Simulation summary

Hf$_{2}$Zr$_{4}$Pt$_{3}$AuNi$_{2}$Al$_{6}$ (space group Cm) | HSEsol (remark: doubtful: the cell and its end members may not have kept one structure) | excess enthalpy over a mechanical mixture of Amm2 HfZr$_{2}$Pt$_{2}$NiAl$_{3}$ and Amm2 HfZr$_{2}$Au$_{2}$NiAl$_{3}$: 4.627 meV atom⁻¹